Simulation summary

Calculations on a surface Al atom (bonded to F and 4 O, and to N of the adsorbate; 1.7 Å below the adsorbate-free surface's top heavy atom) beside intact adsorbed NH3 on amorphous Al₂O₃ bearing 7.2 fluorine atoms per square nanometer (adsorbate coverage of 0.90 per nm²) with PBEsol ΔSCF on r²SCAN+rVV10 geometries (remark: its lab check passed, but had no case like this; one small patch, and a learned potential made the glass; the surface is metastable, as it has a lower form; a bond of the surface opens) yield an Al 2p3/2 chemical shift referenced to the substrate's own Al 2p3/2 line of 0.49 eV.